Simulation summary

| Compound | System | Functional | Remark | Shortest Mg-Mg distance within the cluster [Å] | Shortest distance to a surface H atom [Å] | Net Bader charge on the cluster [e] | Net Hirshfeld spin moment on the cluster [μB] | Adhesion energy against the free cluster frozen in this shape (positive if bound) [eV] |
|---|---|---|---|---|---|---|---|---|
| cluster of 5 Mg atoms on Si(111) with each top Si atom bonded to one CH3 | most stable flat-lying geometry | r2SCAN+rVV10 | the flat form may be barely stable, or a saddle | 3.24 | 3.29 | 0.19 | 0.0 | 0.75 |